Compound; System; Method; Remark; Result
indium zinc oxide (amorphous, 1 In per 5 Zn); Zn atom (bonded to 4 O at 1.96 to 2.05 Å), defect-free, melt-quenched sample 4; LAK on r²SCAN geometries; "such values missed their lab check; a learned potential made the glass"; zinc-67 quadrupolar coupling C_Q -17.1 MHz
amorphous InGaZnO_x (In/Ga/Zn molar ratio 5/1/6); "Zn atom (bonded to 5 O; 2.81 Å from the defect) at an O vacancy with one H 2.7 Å away (charge -1; as H on metal; the missing O was bonded to 1 In and 3 Zn; the metals nearest to the vacant site are Zn at 1.6 Å, Zn at 1.8 Å, In at 2.0 Å, Zn at 2.2 Å and Zn at 3.1 Å)"; r2SCAN; "such values missed their lab check; a learned potential made the glass; it may ionize in a larger cell; metals trap two of the electrons, and in HSE06 such forms are almost never as stable as charge +1"; "zinc-67 quadrupolar coupling C_Q 28.2 MHz; asymmetry parameter of the nuclear quadrupole interaction 0.33"
gallium zinc oxide (amorphous, 1 Ga per 5 Zn); "Zn atom (neighbours O at 1.90, 1.92, 1.92 and 2.03 Å; nearest metal Zn at 2.88 Å; 2.3 Å from the defect) at interstitial H (charge +1; as a hydroxyl; nearest metals Zn at 2.3 Å, Zn at 2.3 Å, Zn at 2.4 Å, Zn at 2.6 Å and Zn at 2.9 Å)"; HSE06 on r²SCAN geometries; "such values missed their lab check; a learned potential made the glass"; "zinc-67 quadrupolar coupling C_Q 23.1 MHz; asymmetry parameter of the nuclear quadrupole interaction 0.54"
gallium zinc oxide (amorphous, 5 Ga per 1 Zn); "Zn atom (bonded to 4 O; to 5 O without the defect; 3.73 Å from the defect) at interstitial H (charge +1; as a hydroxyl; nearest metals Ga at 2.5 Å, Ga at 2.5 Å, Ga at 2.8 Å, Zn at 3.1 Å and Zn at 3.3 Å)"; HSE06 on r²SCAN geometries; "such values missed their lab check; a learned potential made the glass"; zinc-67 quadrupolar coupling C_Q 22.4 MHz